Compound & Symmetry & System & Theory & Computed band-gap energy [eV] \\
\hline
(112̄0)-oriented Hf₃Co₂NiSi₃ surface & P3m1, trigonal & slab thickness = 5.9 Å & hybrid DFT (HSE06) & 0.0 \\
(101)-oriented TiNi₂Si₃ surface & I4/mmm, tetragonal & slab thickness = 11.0 Å & DFT (r2SCAN) & 0.0 \\
Ti2RhSi2 & P4/mbm & (100) surface, 6.1 Å film & hybrid DFT (HSE06) & 0.0 \\
TaMoS₂Te₂ & Pm, monoclinic & 2D sheet, number of layers: 2 & HSE03 & 0.0 \\